Compound & Space group & Case & Functional & Remark & Result \\
\hline
SnPtSe$_{4}$ & P$\bar{3}$m1 & neutral antisite Pt on the Se sublattice (next to 3 Sn), 24-atom simulation cell, with respect to the elemental phases & optB88-vdW & doubtful: it includes the strain energy of another functional's geometry & formation energy 0.85 eV \\
Cs$_{2}$Ag$_{2}$HfSe$_{4}$ & C222 & neutral Hf vacancy defect, 36-atom simulation cell, with respect to the elemental phases & SevenNet-l3i5 (machine-learned potential) & - & formation energy 5.79 eV \\
α-B & - & Fe on a lattice site (6-fold site), site fraction 1/48 & PBEsol+SOC & - & net spin moment of the cell 1 μB; largest spin moment on one atom 0.635 μB; largest orbital moment on one atom, in size 0.007 μB \\
Cu2ZnAl2 & Pmmn & (100) surface, 8.1 Å film & DFT-HSE06 & doubtful: it includes the strain energy of another functional's geometry & surface energy 1.30 J/m² \\